* trigonal SnNiAuIn (space group P3m1, #156), +0.75% biaxial strain in the (11-20) plane: DFT (r2SCAN) e-ph coupling constant 0.421, mean free path le of conduction electrons at room temperature 10.86 nm
* monoclinic VZr₂CN (space group C2, #5): DFT (r2SCAN) e-ph coupling constant 0.413, mean free path le of conduction electrons at room temperature 3.848 nm
* B19 CdAu (space group Pmma): DFT (r2SCAN) e-ph coupling constant 0.475, mean free path le of conduction electrons at room temperature 12.84 nm
* cubic Al₂ScLa (space group Fm-3m, #225): DFT (r2SCAN) e-ph coupling constant 0.290, mean free path le of conduction electrons at room temperature 7.606 nm
* orthorhombic SnPdPt₂ (space group Pmmm, #47), on the lattice of Pt2PdAl: DFT (r2SCAN) e-ph coupling constant 0.127, mean free path le of conduction electrons at room temperature 17.08 nm
* cubic InAgPtSc (space group F-43m, #216): DFT (r2SCAN) (remark: doubtful: two programs disagree under PBEsol) e-ph coupling constant 0.508
* Ta2NbCN2 (space group Ama2), on the lattice of Ta2VCN2: DFT-PBEsol e-ph coupling constant 0.305, mean free path le of conduction electrons at room temperature 10.11 nm
* HfW2MoSi4 (space group Pm): DFT (r2SCAN) e-ph coupling constant 0.538, mean free path le of conduction electrons at room temperature 3.689 nm
* orthorhombic tantalum hemicarbide (space group Pnnm, #58): DFT-PBEsol e-ph coupling constant 0.221, mean free path le of conduction electrons at room temperature 10.96 nm
* Al (space group Fm-3m), +2.25% shear strain between [001] and [110]: DFT-PBEsol e-ph coupling constant 0.414, mean free path le of conduction electrons at room temperature 22.59 nm [measured: unstrained Al (Fm-3m): electron–phonon coupling constant 0.38 (by McMillan's formula)]
* cubic CuRuP (space group F-43m, #216): DFT (r2SCAN) e-ph coupling constant 0.464, mean free path le of conduction electrons at room temperature 5.929 nm
* SiSn (space group I213): DFT-PBEsol e-ph coupling constant 0.936, mean free path le of conduction electrons at room temperature 2.689 nm